Simulation summary

AlGa3N4 (010) [wurtzite (11-20)] covered by orthorhombic BaTiO3 (010); r2SCAN+rVV10; work of separation W_sep: 1.57 J/m2; d_min (film–substrate): 1.81 angstrom